DFT results

According to r²SCAN+rVV10 shifted to the HSE06 gap, ordered RbGdTe0.5S1.5 (space group P3m1) has a refractive index in the long-wavelength limit of 2.32, an ion-clamped dielectric constant of 5.38, a RI at 589 nm of 2.56, a long-wavelength Δn of 0.133, a birefringence at 589 nm of 0.288 and a direct-transition absorption onset at α = 1 × 10⁴ cm⁻¹ of 2.44 eV. At the r²SCAN+rVV10 shifted to the HSE06 gap level, Ag3Sc3ZrTe8 (space group R-3m) shows a refractive index in the long-wavelength limit of 3.49, an ion-clamped dielectric constant of 12.2, a RI at 589 nm of 3.92, a long-wavelength Δn of 0.360, a birefringence at 589 nm of 0.140 and a direct-transition absorption onset at α = 1 × 10⁴ cm⁻¹ of 0.98 eV. According to r²SCAN+U shifted to the HSE06 gap, In2FeNaF6 (space group Fm-3m) has a refractive index in the long-wavelength limit of 1.84, an ion-clamped dielectric constant of 3.40, a RI at 589 nm of 1.91, a Vd of 15, a direct-transition absorption onset at α = 1 × 10⁴ cm⁻¹ of 3.04 eV and a calculated E_onset − Eg of 0.09 eV. At the r²SCAN shifted to the HSE06 gap level, Cu3Li2KAs2 (space group R-3m) shows a refractive index in the long-wavelength limit of 3.47, an ion-clamped dielectric constant of 12.1, a RI at 589 nm of 3.31, a long-wavelength Δn of 0.668, a birefringence at 589 nm of 0.332 and a direct-transition absorption onset at α = 1 × 10⁴ cm⁻¹ of 0.89 eV. According to r²SCAN+rVV10 shifted to the HSE06 gap, ZnRb2Cs2P2 (space group R-3m) has a refractive index in the long-wavelength limit of 2.24, an ion-clamped dielectric constant of 5.00, a RI at 589 nm of 2.65, a long-wavelength Δn of 0.374, a birefringence at 589 nm of 0.636 and a direct-transition absorption onset at α = 1 × 10⁴ cm⁻¹ of 2.20 eV. According to r²SCAN+rVV10 shifted to the HSE06 gap, AlCrS3 (space group Cmc21) has a refractive index in the long-wavelength limit of 2.56, an ion-clamped dielectric constant of 6.58, a RI at 589 nm of 2.81, a long-wavelength Δn of 0.133, a birefringence at 589 nm of 0.171 and a direct-transition absorption onset at α = 1 × 10⁴ cm⁻¹ of 2.46 eV. According to r²SCAN+U shifted to the HSE06 gap, V2Ga4O9 (space group P-3c1) has a refractive index in the long-wavelength limit of 2.00, an ion-clamped dielectric constant of 4.02, a RI at 589 nm of 2.04, a long-wavelength Δn of 0.050, a birefringence at 589 nm of 0.059 and a direct-transition absorption onset at α = 1 × 10⁴ cm⁻¹ of 2.86 eV. At the r²SCAN shifted to the HSE06 gap level, SrReH9 (space group P63/mmc) shows a refractive index in the long-wavelength limit of 1.96, an ion-clamped dielectric constant of 3.84, a RI at 589 nm of 2.00, a long-wavelength Δn of 0.054, a birefringence at 589 nm of 0.061 and a Vd of 34. At the r²SCAN shifted to the HSE06 gap level, Sr6ScAlB6O18 (space group R-3) shows a refractive index in the long-wavelength limit of 1.71, an ion-clamped dielectric constant of 2.92, a RI at 589 nm of 1.72, a long-wavelength Δn of 0.010, a birefringence at 589 nm of 0.010 and a Vd of 69. At the r²SCAN+rVV10 shifted to the HSE06 gap level, YNdRb2S4 (space group P2/m) shows a refractive index in the long-wavelength limit of 2.15, an ion-clamped dielectric constant of 4.62, a RI at 589 nm of 2.25, a long-wavelength Δn of 0.095, a birefringence at 589 nm of 0.120 and a Vd of 14. According to r²SCAN+rVV10 shifted to the HSE06 gap, C38H30Ge2O2Pt (space group P-1) has a refractive index in the long-wavelength limit of 1.87, an ion-clamped dielectric constant of 3.51, a RI at 589 nm of 1.94, a long-wavelength Δn of 0.102, a birefringence at 589 nm of 0.103 and a direct-transition absorption onset at α = 1 × 10⁴ cm⁻¹ of 3.23 eV. At the r²SCAN shifted to the HSE06 gap level, Mg2B24C (space group P-4n2) shows a refractive index in the long-wavelength limit of 2.76, an ion-clamped dielectric constant of 7.64, a RI at 589 nm of 2.88, a long-wavelength Δn of 0.037, a birefringence at 589 nm of 0.041 and a Vd of 21. According to r²SCAN shifted to the HSE06 gap, TiIn2O5 (space group Cmcm) has a refractive index in the long-wavelength limit of 2.03, an ion-clamped dielectric constant of 4.11, a RI at 589 nm of 2.09, a long-wavelength Δn of 0.054, a birefringence at 589 nm of 0.059 and a Vd of 24. According to r²SCAN shifted to the HSE06 gap, SnCuLiO4 (space group C2/m) has a refractive index in the long-wavelength limit of 2.19, an ion-clamped dielectric constant of 4.82, a RI at 589 nm of 2.43, a long-wavelength Δn of 0.281, a birefringence at 589 nm of 0.364 and a direct-transition absorption onset at α = 1 × 10⁴ cm⁻¹ of 2.55 eV. According to r²SCAN shifted to the HSE06 gap, Rb2ZrSi3O9 (space group P63/m) has a refractive index in the long-wavelength limit of 1.64, an ion-clamped dielectric constant of 2.68, a RI at 589 nm of 1.65, a long-wavelength Δn of 0.026, a birefringence at 589 nm of 0.028 and a Vd of 61. According to r²SCAN+rVV10 shifted to the HSE06 gap, SrAu2GeS4 (space group I222) has a refractive index in the long-wavelength limit of 2.55, an ion-clamped dielectric constant of 6.49, a RI at 589 nm of 2.74, a long-wavelength Δn of 0.175, a birefringence at 589 nm of 0.180 and a direct-transition absorption onset at α = 1 × 10⁴ cm⁻¹ of 2.81 eV. According to r²SCAN shifted to the HSE06 gap, ScBiO4 (space group Cmmm) has a refractive index in the long-wavelength limit of 2.20, an ion-clamped dielectric constant of 4.84, a RI at 589 nm of 2.35, a long-wavelength Δn of 0.179, a birefringence at 589 nm of 0.214 and a direct-transition absorption onset at α = 1 × 10⁴ cm⁻¹ of 2.39 eV. At the r²SCAN+rVV10 shifted to the HSE06 gap level, Cd3Te2O6Cl2 (space group C2/m) shows a refractive index in the long-wavelength limit of 1.95, an ion-clamped dielectric constant of 3.80, a RI at 589 nm of 2.00, a long-wavelength Δn of 0.107, a birefringence at 589 nm of 0.118 and a Vd of 25. At the r²SCAN+rVV10 shifted to the HSE06 gap level, C10H10O7 (space group P-1) shows a refractive index in the long-wavelength limit of 1.71, an ion-clamped dielectric constant of 2.93, a RI at 589 nm of 1.75, a long-wavelength Δn of 0.371, a birefringence at 589 nm of 0.413 and a Vd of 24. At the r²SCAN shifted to the HSE06 gap level, Cu3O6As (space group Cmc2_1) shows a refractive index in the long-wavelength limit of 2.25, an ion-clamped dielectric constant of 5.08, a RI at 589 nm of 2.50, a long-wavelength Δn of 0.385, a birefringence at 589 nm of 0.471 and a direct-transition absorption onset at α = 1 × 10⁴ cm⁻¹ of 2.73 eV. According to r²SCAN+U shifted to the HSE06 gap, Pt2NiF8 (space group C2/m) has a refractive index in the long-wavelength limit of 2.03, an ion-clamped dielectric constant of 4.12, a RI at 589 nm of 2.22, a long-wavelength Δn of 0.612, a birefringence at 589 nm of 0.988 and a direct-transition absorption onset at α = 1 × 10⁴ cm⁻¹ of 2.96 eV. At the r²SCAN+rVV10 shifted to the HSE06 gap level, BaPbSe2 (space group Pmm2) shows a refractive index in the long-wavelength limit of 2.95, an ion-clamped dielectric constant of 8.71, a RI at 589 nm of 3.78, a long-wavelength Δn of 0.188, a birefringence at 589 nm of 0.745 and a direct-transition absorption onset at α = 1 × 10⁴ cm⁻¹ of 1.73 eV. According to r²SCAN+rVV10 shifted to the HSE06 gap, InZnRbAs2 (space group C2/m) has a refractive index in the long-wavelength limit of 3.01, an ion-clamped dielectric constant of 9.05, a RI at 589 nm of 3.49, a long-wavelength Δn of 0.318, a birefringence at 589 nm of 0.699 and a direct-transition absorption onset at α = 1 × 10⁴ cm⁻¹ of 1.21 eV. At the r²SCAN shifted to the HSE06 gap level, Sr3HfTi2O9 (space group P-3m1) shows a refractive index in the long-wavelength limit of 2.12, an ion-clamped dielectric constant of 4.50, a RI at 589 nm of 2.18, a long-wavelength Δn of 0.000, a birefringence at 589 nm of 0.001 and a Vd of 24.